DFT results

NbTa$_5$ in P2/m, No. 10 / GGA-PBEsol / bulk modulus: 203 GPa
Li$_2$MgO$_7$Sb$_2$ in I4/mmm, No. 139 / SevenNet-l3i5+D3(BJ) (machine-learned potential) / bulk modulus: 111 GPa
AlGa$_3$In$_2$Sb$_6$ in P3m1, No. 156 / PET-MAD-S 1.6 (machine-learned potential) / bulk modulus: 46 GPa
Al$_2$AsGaSb$_2$ in P3m1, No. 156 / GGA-PBEsol / bulk modulus: 56 GPa
Al4P2AsSb in P-42m / GGA-PBE / bulk modulus: 68 GPa
As$_5$Ga$_6$N in P3m1, No. 156 / GFN1-xTB (tight binding) / bulk modulus: 61 GPa
TaW$_7$ in Cmmm, No. 65 / MACE-MPA-0 (machine-learned potential) / bulk modulus: 352 GPa
CSi in F-43m, No. 216, on the lattice of GeC / PBEsol+D3 / bulk modulus: 121 GPa; vs measured: unstrained CSi (β (cubic), F-43m): bulk modulus 224 GPa
Mo6CoCu in Pm-3 / MACE-MPA-0 (machine-learned potential) / bulk modulus: 263 GPa
cuprite (Cu$_2$O) / GGA-PBEsol / bulk modulus: 133 GPa; vs measured: bulk modulus 110 GPa (cuprite, low-temperature limit)
Co$_6$FeMn in P4/mmm, No. 123 / MEAM (force field) / bulk modulus: 200 GPa
ordered W$_{0.4}$Mo$_{0.6}$N in P-6m2, No. 187 / PET-MAD-S 1.6 (machine-learned potential) / bulk modulus: 298 GPa